cubic SnTe(100)/TiO$_2$(100) [P4$_2$/mnm] junction / r²SCAN+rVV10 with HSE06 band edges / valence band step from TiO$_2$ to SnTe 3.42 eV / conduction band step from TiO$_2$ to SnTe 0.297 eV
cubic Cs$_2$PbCl$_6$(100)/trigonal CaSb$_2$O$_6$(10-12) junction / r²SCAN+rVV10 with HSE06 band edges / valence band step from CaSb$_2$O$_6$ to Cs$_2$PbCl$_6$ 0.780 eV / conduction band step from CaSb$_2$O$_6$ to Cs$_2$PbCl$_6$ -1.60 eV
Fm-3m LuN(100) on Pm-3m Ca3SnO(110), fit 2 / r²SCAN+rVV10 with HSE06 band edges / valence band step from Ca$_3$SnO to LuN -1.62 eV / conduction band step from Ca$_3$SnO to LuN -0.798 eV
orthorhombic BiInO$_3$(110)/cubic BaSnO$_3$(100) junction / r²SCAN+rVV10 with HSE06 band edges / valence band step from BaSnO$_3$ to BiInO$_3$ 1.24 eV / conduction band step from BaSnO$_3$ to BiInO$_3$ 2.49 eV
rhombohedral TlBiS$_2$(0001)/cubic Rb$_2$TeCl$_6$(111) junction / r²SCAN+rVV10 with HSE06 band edges / valence band step from Rb$_2$TeCl$_6$ to TlBiS$_2$ 2.38 eV / conduction band step from Rb$_2$TeCl$_6$ to TlBiS$_2$ -0.296 eV
tetragonal La$_2$O$_2$Te(101)/orthorhombic Sb$_2$Se$_3$(100) junction / r²SCAN+rVV10 with HSE06 band edges / valence band step from Sb$_2$Se$_3$ to La$_2$O$_2$Te 0.904 eV / conduction band step from Sb$_2$Se$_3$ to La$_2$O$_2$Te 2.18 eV
PbFCl-type LaSF(001)/tetragonal BaTiO$_3$(100) junction / r²SCAN+rVV10 with HSE06 band edges / valence band step from BaTiO$_3$ to LaSF 0.252 eV / conduction band step from BaTiO$_3$ to LaSF -0.679 eV
P-3m1 ThCu2P2(0001) on Pnma LaAsTe(100) / r²SCAN+rVV10 with HSE06 band edges / valence band step from LaAsTe to ThCu$_2$P$_2$ -0.513 eV / conduction band step from LaAsTe to ThCu$_2$P$_2$ -0.618 eV
Fm-3m NaF(100) on P21/m Zn3Mo2O9(10-2) / r²SCAN+rVV10 with HSE06 band edges / valence band step from Zn$_3$Mo$_2$O$_9$ to NaF -1.20 eV / conduction band step from Zn$_3$Mo$_2$O$_9$ to NaF 3.24 eV
orthorhombic AlInN$_2$(010) [wurtzite (10-10)]/trigonal Se(10-10) junction / r²SCAN+rVV10 with HSE06 band edges / valence band step from Se to AlInN$_2$ -0.889 eV / conduction band step from Se to AlInN$_2$ 0.0514 eV
HfO$_2$(010) [Pbca]/scheelite-type CaZnF$_4$(001) junction / r²SCAN+rVV10 with HSE06 band edges / valence band step from CaZnF$_4$ to HfO$_2$ 1.49 eV / conduction band step from CaZnF$_4$ to HfO$_2$ -0.323 eV
Fm-3m Li2O(111) on P42/mnm SnO2(101) / r²SCAN+rVV10 with HSE06 band edges / valence band step from SnO$_2$ to Li$_2$O 1.77 eV / conduction band step from SnO$_2$ to Li$_2$O 5.59 eV
Pbca PdSe2(001) on Pnma Sr2Sn(001) / r²SCAN+rVV10 with HSE06 band edges / valence band step from Sr$_2$Sn to PdSe$_2$ -0.157 eV
cubic GaSb(110)/SiC(110) [F-43m] junction / r²SCAN+rVV10 with HSE06 band edges / valence band step from SiC to GaSb 1.81 eV / conduction band step from SiC to GaSb 0.206 eV
hexagonal BaAgP(10-10)/cubic BaS(100) junction / r²SCAN+rVV10 with HSE06 band edges / valence band step from BaS to BaAgP 2.08 eV / conduction band step from BaS to BaAgP -0.248 eV
half-Heusler YPtSb(110)/NaCl-type NaI(100) junction / r²SCAN+rVV10 with HSE06 band edges / valence band step from NaI to YPtSb 3.77 eV / conduction band step from NaI to YPtSb -0.0517 eV